Simulation summary

| crystal | symmetry | case | functional | result |
|---|---|---|---|---|
| Nb-Rh compound NbRh5 | No. 65 | - | r2SCAN | shear modulus 147 GPa; Young's modulus (Y) 374 GPa |
| AlLaS6Si2 | No. 146 | - | an estimate of Ce³⁺'s light (r2SCAN+U ΔSCF and a learned potential's force constants) | estimated Stokes shift for trivalent cerium 0.18 eV; estimated bandwidth of each component of the Ce³⁺ emission doublet at 300 K 168 meV |
| HfZrO4 | P21/c | (001) surface | r2SCAN+rVV10 | surface energy σ 1.7 J/m2 |
| chalcopyrite magnesium silicon arsenide | - | Li replacing Mg | derived from HSE06, and from the study of a defect (r2SCAN, against HSE06's band edges, with one trapped carrier's self-interaction removed) | energy separation between the dopant's acceptor level and the closer band edge 0.04 eV |
| As5STh3 | No. 14 | - | r2SCAN | formation energy per atom -1.4 eV/atom |
| InAlO3 | R-3 | - | HSE06 | magnetization M 0.0 Bohr magnetons per atom |
| NaTaPd6 | P4/mmm | - | r2SCAN | formation energy per atom -0.3 eV/atom |
| Zr6Nb2O17 | C2 | - | r2SCAN | volume 11 Å^3/atom |
| Sr4Th3Sn2As8 (strontium thorium tin arsenide) | No. 164 | - | HSEsol | computed electronic band gap 0.0 eV |
| YNi4In | F-43m | - | r2SCAN | formation energy per atom -0.4 eV/atom |
| Nb-Rh-Pd compound NbRh3Pd2 | No. 164 | - | r2SCAN | shear modulus 103 GPa; Young's modulus (Y) 269 GPa |
| Mg-Bi compound Mg4Bi3 | No. 164 | (0001) surface, slab: large | r2SCAN | r²SCAN ΔE_ads(Cl) -1.55 eV |